First-principles data

Task: estimate the LDA result for Ag4TiTe4 (space group I-42m, no. 121) (remark: doubtful: it includes the strain energy of another functional's geometry).
Answer: ΔH_f -0.21 eV per atom

Task: estimate the BLYP+SOC result for MgAgScTe3 (space group Cm, no. 8) (remark: doubtful: it includes the strain energy of another functional's geometry).
Answer: ΔH_f -0.86 eV per atom

Task: estimate the GGA-PBEsol result for TiTaC (space group R3m).
Answer: ΔH_f -0.64 eV per atom

Task: estimate the PBEsol+D3(BJ) result for HgBe3S3Se (space group R3m, no. 160).
Answer: ΔH_f -0.76 eV per atom

Task: estimate the r²SCAN result for Na2LiAgBe4Sb4 (space group C2/m, no. 12) (remark: doubtful: this method may have relaxed the cell to another structure than the given one).
Answer: ΔH_f -0.15 eV per atom

Task: estimate the PET-OMAD-S (machine-learned potential) result for AgCuAl2Te4 (space group I-42m, no. 121).
Answer: ΔH_f -0.26 eV per atom

Q: What does r²SCAN give for Mn2CoIn (space group F-43m) (remark: not the ground state)?
A: The ΔH_f is 0.03 eV per atom.

Task: estimate the MACE-MPA-0 (machine-learned potential) result for Ba3In4O9 (space group R-3, no. 148).
Answer: ΔH_f -2.10 eV per atom

Q: What does LDA give for AgZrTa (space group Cmme, no. 67) (remark: doubtful: it includes the strain energy of another functional's geometry)?
A: The ΔH_f is 0.01 eV per atom.

Task: estimate the PET-MAD-S 1.6 (machine-learned potential) result for GaIn2As2Sb (space group P3m1, no. 156).
Answer: ΔH_f -0.28 eV per atom

Q: What does LDA give for TaTiZnGa (space group I-4m2, no. 119)?
A: The ΔH_f is -0.28 eV per atom.

Q: What does MS2 give for RbLiHgF6 (space group P312, no. 149) (remark: doubtful: it includes the strain energy of another functional's geometry)?
A: The ΔH_f is -1.74 eV per atom.